First-principles data

Within RPBE//r2SCAN+rVV10, the etch step HCl(g) → Cl (on 1 Ga) + H (on 1 O) (HCl splitting its H-Cl bond, starting over Zn and O) on OH-covered amorphous InGaZnO₄ (6.9 nm⁻²) (1.16 nm^2 surface supercell) (remark: not checked against measurements; one patch of a glass that a learned potential made; other bonds change too; the surface is metastable, as it has a lower form) is found to have a net energy change ΔE from infinitely separated reactants to the lowest-energy product structure found for the same dissociation (whether or not bonded as in the equation) of -1.37 eV.